compound; symmetry; case; theory; remark; result; observed
α-Bi2Se3; -; two-dimensional crystal, 3 layers; PBEsol+D3; -; ionization potential 5.36 eV; -
monoclinic CdTe3Zn2; #8; neutral Cd-site vacancy (site 2 of 2), 36-atom cell, from the pure elements; MACE-MPA-0 (machine-learned potential); -; formation energy 1.71 eV; -
quartz (O2Si); #152; -; DFT (PBE); doubtful: it includes the strain energy of another functional's geometry; formation energy -2.68 eV per atom; formation enthalpy -910.94 kJ/mol (alpha quartz)
(001) CrB-type BNi surface; -; 7.4 Å film; DFT-LDA; -; work function 5.49 eV; -
trigonal MoSSe; #164; two-dimensional crystal, 2 layers; optB88-vdW; -; ionization potential 4.85 eV; -
rock-salt ZrN; Fm-3m; -; r2SCAN meta-GGA; -; "density of states within about 0.2 eV of the Fermi level 0.327 states/eV per atom; mean Fermi velocity 10.38 10⁵ m/s"; -
wurtzite CdTe; P63mc; (10-10) surface, 15.9 Å film; HSE06@PBE; -; electron affinity 3.81 eV; CdTe (cubic, F-43m): electron affinity 4.28 eV
monoclinic ordered Sn0.75Ge0.25Se2; #10; -; MACE-MPA-0+D3(BJ) (machine-learned potential); -; bulk modulus 26 GPa; -
GaAlN2; P3m1; (11-20) surface, 9.4 Å film; DFT (PBEsol); -; "mean distance to the nearest neighbour 1.865 Å; distance between the film's outermost nuclei 7.979 Å; shortest distance between two atoms 1.797 Å"; -
Mo4S5TeSe2; Pm; -; PBE+D3(BJ); doubtful; mean electron effective mass 0.83 electron masses; -
Al2MgSe4 spinel; -; -; SevenNet-l3i5 (machine-learned potential); -; "shear modulus (Hill average) 24.71 GPa; Young's modulus (Hill average) 65.77 GPa; elastic constant C11 80.22 GPa; elastic constant C12 57.18 GPa; elastic constant C44 40.92 GPa; highest zone-centre vibration of the computed cell 383.1 cm⁻¹"; -
monoclinic NbScSe4; #10; -; PBE+D3(BJ); -; mean spacing of the layers 5.888 Å; -